Calculated properties

According to r²SCAN, NaV₂Cr₃O₈ (sodium vanadium chromium oxide) (space group Cm) has a net magnetic moment μ of 0.21 μ_B/atom.

At the r²SCAN+D4 level, CaMgCl₄ (calcium magnesium chloride) (space group C2/m) (uniaxial strain ∥ [010]: +2%, transverse dimensions constant) (remark: doubtful: it includes the strain energy of another functional's geometry) shows an E_strained − E_unstrained of 1.171 meV/atom.

According to GGA-PBEsol, rutile-type zirconium oxide has a theoretical energy gap of 3.53 eV. In the lab, ZrO2 (phase not stated) shows a band gap of 5.8 eV.

According to GGA-PBEsol, GaAl₂Sb₃ (gallium aluminum antimonide) (space group P3m1) has a volume of 29.0 Å^3/atom.

According to GGA-PBE, rocksalt hafnium monocarbide (space group Fm3̄m) (biaxial ε_∥ = +2%, (001) plane) has a frequency of the lowest Γ-point optical mode (negative values denote imaginary frequencies) of 373.7 cm^-1.

At the GFN1-xTB (tight binding) level, ordered Si₀.₅Ge₀.₂₅Sn₀.₂₅ (space group Pmm2) (uniaxial [001] strain of +1%) shows an E_strained − E_unstrained of 0.414 meV/atom and an axial stress under uniaxial loading (tensile positive) of 0.557 GPa.

At the MACE-MPA-0 (machine-learned potential) level, Cs2ClI (space group R-3m) shows a stiffness matrix element C44 of 4.70 GPa, a Poisson's ratio (Hill) of 0.335, a longitudinal sound velocity v_l (polycrystalline) of 1.804 km/s, an aggregate shear-wave velocity V_S of 0.899 km/s and an elastic-constant Debye temperature T_D of 80.90 K.

At the EAM (force field) level, cobalt monoaluminide (space group P3m1) (remark: doubtful: it relaxed to a cell whose proportions differ from the given one's by over 8%) shows a volume of 13.6 Å^3/atom.

According to HSE06@PBE, ordered Si₀.₅Ge₂.₅N₄ (space group Pm) has a theoretical energy gap of 4.04 eV.

According to r²SCAN, MgMn4O9 (space group P4/n) has a net magnetic moment μ of 0.86 μ_B/atom.

At the rVV10 level, AlB₂N₂Sb (space group Cm) shows an enthalpy of formation of -0.16 eV per atom.

According to GW (G0W0 from PBE), ordered Sn₀.₂Si₀.₈C (space group P3m1) has a theoretical energy gap of 1.54 eV.